First-principles data

## ZB InAs, Be_{In} center, q = -1
r²SCAN results
remark: the host's gap nearly or wholly closes in this functional
stretching force constant between Be and As (the 4 nearest As): 2.9 eV/Å²